DFT results

Q: What does r²SCAN+D3(BJ) give for C16H14IN3S2 in P1 (at 6 GPa)?
A: The theoretical density is 2.292 g/cc, the avg. NN distance r_NN is 1.212 Å, the shortest bond length from H to its first coordination sphere is 1.069 Å, the maximum distance from H to its first-shell neighbors is 1.088 Å and the ΔV/V_0 is -20.92 %.

Q: What does PBEsol give for LiTaS3 in R3c, No. 161?
A: The theoretical density is 5.098 g/cc, the avg. NN distance r_NN is 2.384 Å, the cell parameter a is 6.226 Å, the unit cell dimension c is 16.54 Å and the mean distance between the sulfur site and the 4 closest atoms is 2.487 Å.